Computed values

Crystal; Symmetry; System; Functional; Result
BaHgGe2O6; P-1; -; PET-MAD, harmonic, on a structure that the potential relaxed and DFT didn't; "minimum optical mode frequency at Γ from a machine-learning force field (MLFF, imaginary modes negative) 48 cm-1; highest zone-centre mode wavenumber from an ML force field neglecting LO/TO splitting 835 cm-1; MLIP-predicted frequency of the softest cell-doubling mode (negative for an unstable mode) 33 cm-1; most negative phonon frequency (MLIP, 0 if no imaginary modes) 0 cm-1; highest phonon frequency from a machine-learned interatomic potential 858 cm-1; mean phonon frequency ⟨ω⟩ (MLIP) 343 cm-1"
Ruddlesden-Popper Sr₃Mo₂O₇; I4/mmm; -; r2SCAN meta-GGA; "modulus of rigidity 75 GPa; E 195 GPa"
LiCaP; P6̄2m; -; LAK; magnetic moment per atom 0.00 Bohr magnetons per atom
lithium iron nitride (Li₃FeN₂); I4̄2d; -; r2SCAN meta-GGA; "density 3.22 g/cm3; signed distance to the hull of all other phases (positive above) 26 meV per atom; cohesive energy (E_coh) 3.70 eV per atom"
Tl₂PoTe₃; P3̄m1; start: HSE06; G₀W₀@HSE06 with spin-orbit coupling; "class margin from G₀W₀ quasiparticle energies 0.28 eV; E_inv (G0W0, negative for inverted bands) 0.28 eV; lasting inversion energy E_inv at the G_0W_0 level 0.28 eV"
InCrO₃; Pnma; -; r2SCAN+U; calculated smallest direct band-gap energy Eg,dir 2.18 eV
Ga₂TiS₅; P2₁/m; -; r2SCAN+rVV10; ΔHf -1.06 eV per atom
HfNbFe4Sn2; P4/mmm; -; r2SCAN meta-GGA; "density 9.96 g/cm3; signed distance to the hull of all other phases (positive above) 81 meV per atom; cohesive energy (E_coh) 4.82 eV per atom; density of states at the Fermi level 0.54 per eV per atom"